| formula | symmetry | system | theory | remark | result |
|---|---|---|---|---|---|
| zinc-blende GaAs | F-43m | N on As's site next to a vacancy of As, charge 0, spin 1/2, about C1 symmetry | DD-PBE0 on HSE06 geometries | this charge is never the stable one | sum of As atomic spin populations 0.32 electrons; sum of Ga atomic spin populations 0.61 electrons; sum of N atomic spin populations 0.08 electrons |
| low quartz (silicon(IV) oxide) | - | defect pair of F at an interstitial site and As at the Si position, charge +1, spin 1/2, about C1 symmetry | DFT-HSE06 | - | sum of As atomic spin populations 0.00 electrons; sum of F atomic spin populations 0.54 electrons; sum of O atomic spin populations 0.47 electrons; sum of Si atomic spin populations 0.00 electrons |